[r²SCAN] Al substituting for W at the (103)[010] symmetric tilt grain boundary in C11b WSi2, substituting for W 2.0 Å from the boundary plane, one solute atom per 1.00 nm² (remark: not checked against measurements): segregation energy from a substitutional site in bulk WSi2 (negative if bound) = -1.08 eV